DFT results

compound  symmetry  case  functional  result  experiment
AgCuCdSiTe4  I-4  -  HSE06 with spin-orbit coupling where it matters, averaged at 300 K, over all directions  average effective mass of holes with the HSE06 hybrid functional 0.44 m0  -
Fe₆Ga  C2/m, No. 12  -  a learned potential, on slabs that it relaxed and DFT didn't  weighted surface energy ⟨γ⟩ from the Wulff construction (slabs optimised with an ML potential, not with DFT) 2.58 J/m^2; area fraction of the dominant facet family in the Wulff shape (MLIP-relaxed slabs, no DFT relaxation) 13 %; equilibrium morphology flatness from MLFF-optimised slabs without DFT re-optimisation 1.01; Wulff shape elongation (MLIP-relaxed slabs, no DFT relaxation) 1.006; Wulff shape sphericity (MLIP-relaxed slabs, no DFT relaxation) 0.98  -
Ta₅Mo₄Co  P4/mmm, No. 123  -  DFT (PBEsol)  mass per unit volume 14.11 g/cc; E_hull (compound itself excluded from the hull) 41 meV per atom; DOS at E_F 0.63 per eV per atom  -
La2HgO2S2  C2/m  -  HSE06 hybrid DFT  theoretical E_g 3.23 eV  -
TiAl₅  Cmmm, No. 65  -  r2SCAN meta-GGA  atomic volume 15.8 Å^3/atom  -
(210) Ho₃AlN surface  Pm3̄m, No. 221  -  r2SCAN meta-GGA  work function Φ 3.23 eV  -
BaNiSi₂  Cmcm, No. 63  -  r2SCAN meta-GGA  formation energy -0.57 eV/atom  -
(001) Y₃Pd₄Ga₇ surface  C2/m, No. 12  -  r2SCAN+rVV10  work function Φ 4.14 eV  -
LiBeBO₃  P1̄, No. 2  -  evGW0 from r2SCAN  evGW0 direct band gap 10.43 eV  -
La₄O₄Se₃  Amm2, No. 38  -  r2SCAN meta-GGA  mass per unit volume 6.11 g/cc; E_hull (compound itself excluded from the hull) -37 meV per atom; E_coh per atom 6.28 eV/atom  density 6.19 g/cm³ (single crystal, directly measured density)
Rb4AuO4  I4/m  (112) surface  r2SCAN meta-GGA  specific surface energy 0.31 J/m^2  -
(001) Cu₃SiSe₄ surface  I4̄2m, No. 121  -  r2SCAN meta-GGA  work function Φ 5.49 eV  -